DFT results

Within DFT (r2SCAN), BaTaRuAs2 (No. 119) is found to have an a-axis length of 3.974 Å and a length of lattice vector c of 14.18 Å.

Ni on the Fe site (Ni(Fe)) in Sc2Fe3Ir (No. 166) (1 of 12 replaced) was studied in DFT (PBEsol), where its a-axis length equals 4.835 Å, its length of lattice vector c equals 12.57 Å, its average bond length at the dopant site (6 nearest neighbors) equals 2.484 Å and its volumetric strain based on volume per atom equals -0.097 %.

Ga on the Ge site (Ga(Ge)) (next to 1 S) in Ge2STe (No. 26) (1 of 16 replaced) was studied in r²SCAN+rVV10, where its a-axis length equals 3.869 Å, its b-axis length equals 4.540 Å, its length of lattice vector c equals 11.22 Å, its mean nearest-neighbor distance d_NN of the dopant site equals 2.362 Å and its volumetric strain based on volume per atom equals -0.756 %.

V2O3F3 (No. 1) was studied in DFT (r2SCAN), where its a-axis length equals 5.180 Å, its b-axis length equals 5.233 Å and its length of lattice vector c equals 8.902 Å.

Se on the O site (Se(O)) (3-fold site) in tribarium tungstate (No. 12) (1 of 24 replaced) was studied in DFT (r2SCAN), where its a-axis length equals 10.46 Å, its b-axis length equals 6.015 Å, its length of lattice vector c equals 6.521 Å, its mean nearest-neighbor distance d_NN of the dopant site equals 2.745 Å and its volumetric strain based on volume per atom equals 4.928 %.

As on the Te site (As(Te)) (site 1 of 2) in Cd5Se3Te2 (No. 8) (1 of 6 replaced) was studied in DFT (r2SCAN), where its a-axis length equals 7.637 Å, its b-axis length equals 4.424 Å, its length of lattice vector c equals 18.41 Å, its average bond length at the dopant site (4 nearest neighbors) equals 2.588 Å and its volumetric strain based on volume per atom equals -1.641 %.

Within DFT (r2SCAN), Na substituting for Ba in BaAgCrTe3 (P21/m) (1 in 4) is found to have an a-axis length of 8.419 Å, a b-axis length of 4.275 Å, a length of lattice vector c of 10.11 Å, an average bond length at the dopant site (15 nearest neighbors) of 3.820 Å and a volumetric strain based on volume per atom of -1.677 %.

AuSnSb2 (I-42d) was studied in DFT (r2SCAN), where its a-axis length equals 6.411 Å and its length of lattice vector c equals 12.63 Å.

Within hybrid DFT (HSE06), Al6As5Sb (No. 146) is found to have an a-axis length of 7.041 Å and a length of lattice vector c of 20.05 Å.

Within DFT (r2SCAN), Mo substituting for Zr in Sc3ZrSn2N2 (P3m1) (1 in 4) is found to have an a-axis length of 3.270 Å, a length of lattice vector c of 14.46 Å, an average bond length at the dopant site (3 nearest neighbors) of 2.299 Å and a volumetric strain based on volume per atom of -1.528 %.

Ge substituting for Se in zinc-blende ZnSe (F-43m) (1 in 16) was studied in DFT (r2SCAN), where its a-axis length equals 5.673 Å, its average bond length at the dopant site (4 nearest neighbors) equals 2.459 Å and its volumetric strain based on volume per atom equals 0.428 %.

SnGeSe3 (P21/c) was studied in r²SCAN+rVV10, where its a-axis length equals 7.491 Å, its b-axis length equals 10.44 Å and its length of lattice vector c equals 7.273 Å.